DFT results

| compound | case | theory | remark | result |
|---|---|---|---|---|
| elementary step CHOH* + * → HCO* + H* on Mo(111) | - | r²SCAN+rVV10//rev-vdW-DF2 | not checked against measurements | reaction energy for separately adsorbed reactants and products -0.97 eV |
| clean Ru(0001) | reaction HfI4 → HfI3* + I* at a full inhibitor layer of 3-hexyne (bound by hexyne → C6H9* + ½ H2; 3.2 per nm²), less one molecule per cell,, lateral cell area: 1.57 nm² | r²SCAN+rVV10 | not checked against measurements; other bonds change too; the inhibitors move aside, over an unknown barrier | reaction energy from the separated reactants to the adsorbed products -2.04 eV |